{"compound": "substitutional Ti at the Si site near the interface between SiO2 and the polar faces of 4H-SiC", "system": "C-coordinated site (CN = 4) in 4H-SiC, d = 1.3 Å from interface 2, (000-1) C face in contact with SiO2", "method": "HSE06 hybrid DFT", "remark": "one site in one model", "+1/0 CTL referenced to the 4H-SiC VBM [eV]": 0.16, "ε(+1/0) relative to the conduction band minimum of 4H-SiC, measured downward [eV]": 2.97, "thermodynamic transition level ε(+1/0) relative to the valence band maximum of amorphous SiO2 [eV]": 2.53, "depth of the (+1/0) defect level below the conduction band edge of amorphous SiO2 [eV]": 4.94}
{"compound": "C interstitial near the Al2O3/4H-SiC(0001) interface", "system": "0.7 Å into the amorphous Al2O3 from interface 1, the Si face, (0001), of 4H-SiC against Al2O3, bonded to 1 C + 3 Si at charge +2, bonded to 4 Si at charge -2", "method": "HISS", "remark": "one site in one model; includes a wider rearrangement of the stack; the defect moves or rebonds away from this site; not converged with the cell's size; its depth differs with its charge; the same calculation in HSE06 missed its lab check", "+2/-2 CTL referenced to the 4H-SiC VBM [eV]": 2.06}